Calculated properties

| Crystal | Space group | System | Functional | Remark | Result |
|---|---|---|---|---|---|
| gaseous Ta(SiH3)Cl4 | - | name: tetrachloro(silyl)tantalum | ωB97X-D3(BJ) | - | largest ∠Cl–Ta–Si 117 deg |
| (332) symmetric tilt boundary with tilt axis [1-10] in C11b WSi2 | - | - | PBEsol with spin–orbit coupling + Landauer transport | the same calculation in r2SCAN missed its lab check on pure metals' clean boundaries; sensitive to the cell, as the crystal has few channels | resistance-area product 26.9 fΩ m²; mean electron reflectivity 78.8 %; areal Landauer conductance 0.02926 ×10¹⁵ S/m² |
| S substituting for Co at the coincidence interface of Si-terminated CoSi2(111) with Ru(0001) | - | one solute atom per 0.86 nm², matched at 7:13 surface cells, rotated by 5.2°, Ru strained by 2% and 2% | DFT (PBEsol) | the same calculation in r2SCAN missed its lab check; an idealized interface, with no sites tried inside the Ru; the conductor would break within itself first | Rice-Wang change in work of separation per solute atom, solute on the CoSi2 fracture surface (negative if embrittling) -1.75 eV |
| a-InGaZnO4 cooled at a rate of 270 × 10¹² K/s | - | O atom (bonded to 3 In and 1 Zn; 2.89 Å from the defect) at an O vacancy (charge +2; the missing O was bonded to 2 In and 2 Zn; nearest metals In at 2.4 Å, Zn at 2.4 Å, In at 2.4 Å, Zn at 2.5 Å and Zn at 3.2 Å) | LAK on r²SCAN geometries | such values missed their lab check; a learned potential made the glass | nuclear quadrupole coupling constant C_Q of ¹⁷O 3.36 MHz |
| cross-layer Mo_TeV_Te complex in suspended monolayer 2H-MoTe2 | - | - | HSE06 hybrid DFT | not checked against measurements | formation energy when neutral (from bcc Mo and solid Te) 5.99 eV; formation energy at q = 0 under molybdenum-rich conditions 4.99 eV; formation energy at q = 0 under tellurium-rich conditions 6.99 eV |
| the aqueous equilibrium [RuF2(H2O)4]⁺ ⇌ [RuF2(OH)(H2O)3] + H⁺ | - | - | r²SCAN-D4/SMD//B3LYP-D4 with 12 explicit outer waters | the same calculation in ωB97M-V/SMD missed its lab check; the method's mean absolute error on like measurements is 2.6 log units | −log₁₀ K_a (T = 25 °C) 2.3 |
| gas-phase ion-pair formation e⁻ + NHMe → CH2=NH⁺ + H⁻ + e⁻ | - | parent molecule: methylaminyl radical | PBE0-D3(BJ)//ωB97X-D3(BJ) | not checked against measurements | thermochemical onset at 0 K 10.57 eV |
| (001)-oriented SrTiO3/SrSnO3 perovskite superlattice | - | 1 and 1 cation planes in turn, stress-free, space group P1, pseudocubic axes a ≤ b, single domain at 0 K and fixed strain | r²SCAN+rVV10 with PBEsol's Born charges and ε∞ | this method missed its lab check; functionals disagree on how polar it is; the cell is polar, so this may be a frozen ferroelectric's response; its symmetry isn't settled; omits the quantum motion that keeps real SrTiO3 non-polar | lowest eigenvalue of ε(0) 26.5; middle eigenvalue of the static dielectric tensor 70.4; largest principal component of the total (electronic + ionic) static dielectric tensor 113 |
| electron-attachment-induced dissociation of gaseous BF3·THF into BF2·THF and a free F⁻ ion | - | thf: tetrahydrofuran | r²SCAN-D4//ωB97X-D3(BJ) | not checked against measurements | thermochemical onset at 0 K 3.96 eV |
| nickel monosilicide (NiSi) | No. 62 | MnP-type structure, axes b < a < c, in tension along [001], other stresses relaxed | r2SCAN meta-GGA | - | volume change at 1% tensile strain 0.4 %; volume change at 2.5% tensile strain 0.9 %; volume change at 5% tensile strain 1.8 %; volume change at 7.5% tensile strain 2.0 %; volume change at 10% tensile strain 2.6 %; volume change at 12.5% tensile strain 3.3 % |
| Pca2₁ HfO2 with 6.25% Al on cation sites, compensated by vacancies on 1.56% of O sites | - | (111) film at +1% biaxial strain, one quasi-random Hf30Al2O63 cell, single domain, axis 1 the long one and 3 along the polarization as counted from fluorite | r²SCAN+rVV10 | not checked against measurements | elastic stiffness coefficient c11 (Voigt notation) 314 GPa; elastic stiffness coefficient c22 (Voigt notation) 386 GPa; elastic stiffness coefficient c33 (Voigt notation) 402 GPa; elastic stiffness coefficient c23 (Voigt notation) 128 GPa; elastic stiffness coefficient c13 (Voigt notation) 90 GPa; elastic stiffness coefficient c12 (Voigt notation) 115 GPa |
| gas-phase ion-pair formation e⁻ + TiF4(NHMe2) → TiF4⁻ + HNMe2⁺ + e⁻ | - | - | ωB97M-V//ωB97X-D3(BJ) | not checked against measurements | thermochemical onset at 0 K 7.38 eV |
| H/Si(001)-(2×1) with ε∥ = +1.5% | - | reaction Sn (second layer) + Si (top layer) → Sn (top layer) + Si (second layer) (direct exchange between the top two layers; the two bonded atoms swap places directly, with no adatom or vacancy to help), 2.44 nm² cell | transition-state theory on RPBE//r²SCAN+rVV10 | not checked against measurements | common logarithm of the reaction rate constant over the barrier (s⁻¹) at T = 400 °C -3.8; common logarithm of the reaction rate constant over the barrier (s⁻¹) at T = 600 °C 0.3; common logarithm of the reaction rate constant over the barrier (s⁻¹) at T = 800 °C 3.0; common logarithm of the reaction rate constant over the barrier (s⁻¹) at T = 1000 °C 4.8 |
| 4H-silicon carbide | - | W substitutional on Si, 4H polytype, charge 0, spin 1, on the quasi-cubic site of Si, about C3v symmetry, nucleus: C with 3 Si at 1.86 to 1.87 Å and 1 W at 2.02 Å, 2.02 Å from the atom with the most spin, mean of 3 alike | r²SCAN on HSE06 geometries | in a test radical the isotropic part was over 25% off the all-electron value | carbon-13 contact hyperfine coupling -8.43 MHz; dipolar part of the ¹³C hyperfine interaction, (A∥ − A_iso)/2 0.62 MHz |
| the gas-phase dissociative ionization e⁻ + TaF5(SMe2) → TaF4(SMe2)⁺ + F + 2 e⁻ | - | - | ωB97M-V//ωB97X-D3(BJ) | not checked against measurements | thermochemical onset at 0 K 12.60 eV |
| polar Pca2₁ phase of HfO2 with 6.25 cat.% Ti | - | stress-free, one quasi-random Hf30Ti2O64 cell | HSE06 hybrid DFT | not checked against measurements | VRH bulk modulus 183 GPa; polycrystalline shear modulus in the Hill approximation 110 GPa |
| electron-attachment-induced cleavage of vapor-phase GeH(OH)2 into neutral Ge(OH)2 and the atomic hydrogen anion | - | - | CCSD(T)//ωB97X-D3(BJ) | not checked against measurements | thermochemical onset at 0 K 0.34 eV |
| rutile cell of 12 TiO2 formula units with 2 Ti replaced with B and 1 O atom removed | - | lowest arrangement found, stress-free, space group P1, the ideal rutile cell's axes a ≤ b, single domain at 0 K and fixed strain | DFT-LDA | the same calculation in r2SCAN+rVV10 missed its lab check; the rutile cell is partly reconstructed; the rutile cell can't hold a distortion that may lower it; the cell is polar, so this may be a frozen ferroelectric's response; undoped rutile TiO2 comes out much too soft | isotropic average of the static dielectric tensor 63.8; ε_a(0) 55.2; static relative permittivity along the b axis 67.0; static ε_r along c 69.1 |
| ordered Hf0.5Zr0.5O2 | No. 7 | Ta substitutional on Hf, an ordered alloy, in its lowest form at each charge | HSE06 hybrid DFT | the supercell may bias an open shell's anisotropy; not checked against measurements | algebraically smallest eigenvalue of P_ij, the elastic dipole tensor, in the -1 charge state with E_F at the valence-band edge (positive if the crystal expands) -1.8 eV; elastic dipole P_mid (intermediate eigenvalue, positive for outward expansion of the crystal), charge -1, E_F = VBM 2.3 eV; maximum eigenvalue of the elastic dipole tensor P_ij for q = -1 and E_F = E_VBM (positive = expansive) 4.1 eV |
| bare Ru(0001) | - | reaction Ru(EtCp)2 → C14H17Ru* + H* (by C-H scission; Ru(EtCp)2 = bis(ethylcyclopentadienyl)ruthenium) at a full inhibitor layer of ethanol (bound by EtOH → C2H5O* + ½ H2; 5.7 per nm²), less one molecule per cell,, 1.57 nm² cell | optB88-vdW//r²SCAN+rVV10 | not checked against measurements; the inhibitors move aside, over an unknown barrier | ΔE_rxn (separated reactants → adsorbed products) -0.06 eV |
| amorphous In-Ga-Zn oxide (In:Ga:Zn = 3:1:2) | - | O atom (bonded to 2 In, 1 Ga and 1 Zn; 2.54 Å from the defect) at interstitial H (charge -1; as H on metal; nearest metals In at 1.8 Å, Ga at 2.2 Å, Zn at 2.3 Å, In at 3.1 Å and In at 3.3 Å) | HSE06 on r²SCAN geometries | such values missed their lab check; a learned potential made the glass; usually not the lowest form at this charge | nuclear quadrupole coupling constant C_Q of ¹⁷O 3.45 MHz |
| the aqueous cleavage of the Si-N bond of Si(OSiH3)2(OH)-NHSiH3 (a cluster model of silicon oxynitride) by water | - | 3 further explicit waters, in pure water, associative path | ωB97M-V/SMD//B3LYP-D4 | this method missed its lab check; in ωB97M-V/SMD it lies below a neighboring minimum, so is no barrier from that side | ΔG of TS2 vs. separated reactants (H transfer, 25 °C) 78.7 kJ mol⁻¹; ΔG‡ for H transfer via TS3 measured from the separated reactants at 25 °C 78.8 kJ mol⁻¹; Gibbs free energy of the fourth transition state (Si-N bond cleavage) relative to the separated reactants at 25 °C 22.1 kJ mol⁻¹ |
| reaction (Cp)* → CHCHCHCHCH* on Si-terminated PtSi(011) (axes b < a < c) | - | - | rev-vdW-DF2 | not checked against measurements | reaction energy with each species adsorbed separately 0.30 eV |
| gaseous As(SH) | - | name: (sulfanyl)arsenic | ωB97X-D3(BJ) | - | distance between the arsenic and sulfur atoms 2.194 angstrom |